Calculated properties

Experimentally, Fe (Im-3m) has a mean surface energy of 2 J/m² (rounded value). At the CHGNet 0.3.0 (machine-learned potential) level, bcc Fe(111) (Im-3m, no. 229) (film thickness 12.2 Å) shows a surface energy γ of 1.7 J/m^2.